YbAmO4 [R-3m] by r2SCAN meta-GGA -> reflectance at a wavelength of 450 nm 14 %, reflectance at a wavelength of 550 nm 27 %, reflectance at a wavelength of 633 nm 20 %, reflectance at a wavelength of 650 nm 19 %
VCrAl [P3m1] by r2SCAN meta-GGA -> Re(ε) at 633 nm 14, imaginary relative permittivity (2nk) at 633 nm 21
K2S2O6 [P321] by HSE06 hybrid DFT -> calculated band gap 7.01 eV
TaPd2Pt [I-4m2] by r2SCAN meta-GGA -> Ta 5d orbital occupancy per atom 3.7, occupied Ta 5d band center relative to the Fermi level -3.44 eV, Pd 4d orbital occupancy per atom 9.2, occupied Pd 4d band center relative to the Fermi level -3.64 eV, Pt 5d orbital occupancy per atom 8.9, occupied Pt 5d band center relative to the Fermi level -3.90 eV
C5H9NO6S [P-1] by r²SCAN+rVV10 -> elastic constant C44 10.6 GPa, elastic constant C55 12.0 GPa, elastic constant C66 8.2 GPa, elastic constant C14 -2.7 GPa, elastic constant C15 -2.4 GPa, elastic constant C16 2.5 GPa
Ru2VIn [P4/mmm] by r2SCAN meta-GGA -> shear modulus μ 91.5 GPa, Young's modulus (Y) 241 GPa, Poisson's ratio 0.32, density 10.3 g/cm^3, bulk modulus under hydrostatic loading 215 GPa, elastic anisotropy (universal index) 0.26
AgAuF5 [C2/c] by r²SCAN+rVV10 -> maximum spin moment within an atomic sphere 0.44 μB, total energy of the lowest non-AM ordering minus that of the lowest AM ordering -0.8 meV per magnetic atom
Ag2Au5Al3 [C2/c] by r2SCAN meta-GGA -> formation enthalpy -0.25 eV atom⁻¹
MgCu4ZnAl2 [P4/mmm] by r2SCAN meta-GGA -> formation enthalpy -0.17 eV atom⁻¹
La2Rh3ZnSi4 [P-4m2] by r2SCAN meta-GGA -> La 5d orbital occupancy per atom 2.3, occupied La 5d band center relative to the Fermi level -2.66 eV, La 4f orbital occupancy per atom 0.2, occupied La 4f band center relative to the Fermi level -1.86 eV, Rh 4d orbital occupancy per atom 8.4, occupied Rh 4d band center relative to the Fermi level -2.79 eV
Ba4Zn3Ga5 [P-6m2] by r2SCAN meta-GGA -> elastic constant C11 68.4 GPa, elastic constant C12 31.8 GPa, elastic constant C13 20.5 GPa, elastic constant C33 64.9 GPa, elastic constant C44 18.5 GPa
CaY2Te4 [P2/m] by r²SCAN shifted to the HSE06 gap + spin-orbit coupling -> refractive index at 589 nm at 30° to the c axis 3.03, b-axis refractive index at 589 nm 3.28, refractive index at 589 nm in a direction 12° from the a axis 3.45
Pb4CdF10 [R-3m] by r2SCAN meta-GGA -> calculated spin-orbit-corrected direct band-gap energy 4.26 eV
Cu7GaAl4 [P-1] by r2SCAN meta-GGA -> width of the photon-energy range with hyperbolic dispersion 0.00 eV, interband ε_2 averaged over 800–2500 nm 35
Cs2ZrTe3 [Cmcm] by r²SCAN+rVV10 -> B_0 17 GPa
Rb2K5O2I3 [I4/mmm] by r²SCAN+rVV10 -> main component V_zz of the EFG tensor at Rb -8.01 ×10²¹ V/m², asymmetry parameter of the electric field gradient at Rb 0.00, magnitude of C_Q(Rb) 25.9 MHz, highest zero-field quadrupole resonance frequency of the Rb nuclei 12.9 MHz, main component V_zz of the EFG tensor at O -0.23 ×10²¹ V/m², asymmetry parameter of the electric field gradient at O 0.00
Sr2RhIr3Sb4 [P-4m2] by r2SCAN meta-GGA -> Sb 5p orbital occupancy per atom 3.5, occupied Sb 5p band center relative to the Fermi level -4.07 eV
La3RhAu [Cmcm] by r2SCAN meta-GGA -> Re(ε) at 633 nm -7.4, imaginary relative permittivity (2nk) at 633 nm 13
Y6SiSe5 [C2/m] by r2SCAN meta-GGA -> interband ε_2 at 0.5 eV 55, interband ε_2 at 0.75 eV 23, interband ε_2 at 1 eV 7.4, interband ε_2 at 1.25 eV 3.5, interband ε_2 at 1.5 eV 2.3, interband ε_2 at 2 eV 2.1
CsCu4Se3 [P4/mmm] by r2SCAN meta-GGA -> B_0 43 GPa
CrNi2Rh [Pmm2] by r2SCAN meta-GGA -> average QTAIM atomic volume of Cr 9.8 Å³, average QTAIM atomic volume of Ni 11.3 Å³, average QTAIM atomic volume of Rh 15.2 Å³
Cs2NaZrBr6 [Fm-3m] by r²SCAN+rVV10 shifted to the HSE06 gap -> direct optical absorption coefficient α at λ = 589 nm 5.0 per μm, theoretical maximum power conversion efficiency of a 0.5 μm thick solar cell from direct absorption 10.1 %
Y2NiSi [Amm2] by r2SCAN meta-GGA -> CIELAB lightness L* 78, CIELAB a* -3, CIELAB yellow-blue coordinate b* 10, chroma (C*_ab) 11
ordered SrMg0.2Zn0.8 [P4/mmm] by r2SCAN meta-GGA -> plasma frequency 4.33 eV, root mean square (RMS) electron velocity on the Fermi surface 5.56 ×10⁵ m/s, figure of merit ρ_0λ 16.6 ×10⁻¹⁶ Ω m², smallest intraband plasma frequency 4.22 eV, highest plasma frequency ω_p in any direction 4.38 eV, figure of merit ρλ along the optimal transport axis 15.3 ×10⁻¹⁶ Ω m²
Mg3Ir2P2 [Cmcm] by r2SCAN meta-GGA -> free-carrier plasma energy without interband screening 2.43 eV, lowest of the three principal unscreened plasma energies 1.70 eV, lowest plasmon energy 19.35 eV, solar absorptance of an opaque sample 50 %, daylight transmittance of a 10 nm film 37 %, width of the photon-energy range with hyperbolic dispersion 0.00 eV
Hf4GeAs3 [P-3m1] by r2SCAN meta-GGA -> plasma frequency 3.45 eV, root mean square (RMS) electron velocity on the Fermi surface 5.33 ×10⁵ m/s, figure of merit ρ_0λ 22.8 ×10⁻¹⁶ Ω m², smallest intraband plasma frequency 2.58 eV, highest plasma frequency ω_p in any direction 3.81 eV, figure of merit ρλ along the optimal transport axis 18.7 ×10⁻¹⁶ Ω m²
Ti5Ge2Bi [I4/mcm] by r2SCAN meta-GGA -> average QTAIM atomic volume of Ti 12.9 Å³, average QTAIM atomic volume of Ge 22.0 Å³, average QTAIM atomic volume of Bi 30.2 Å³
Zr3Sn2S8 [C2/m] by r²SCAN+rVV10 -> calculated spin-orbit-corrected direct band-gap energy 0.95 eV
Sc2AuGa3 [Pmm2] by r2SCAN meta-GGA -> Sc 3d orbital occupancy per atom 1.9, occupied Sc 3d band center relative to the Fermi level -1.99 eV, Au 5d orbital occupancy per atom 9.5, occupied Au 5d band center relative to the Fermi level -5.39 eV, Ga 4s orbital occupancy per atom 1.1, occupied Ga 4s band center relative to the Fermi level -7.12 eV
Tl4TeCl2 [I-42d] by r2SCAN meta-GGA -> non-SOC r2SCAN band gap 1.34 eV
Hf3Ge [I-4] by r2SCAN meta-GGA -> density of states at the Fermi level 0.78 per eV per atom
C17H16Br2N2O2Zn [P-1] by r²SCAN+rVV10 -> main component V_zz of the EFG tensor at Zn 4.93 ×10²¹ V/m², asymmetry parameter of the electric field gradient at Zn 0.48, magnitude of C_Q(Zn) 14.5 MHz, highest zero-field quadrupole resonance frequency of the Zn nuclei 4.19 MHz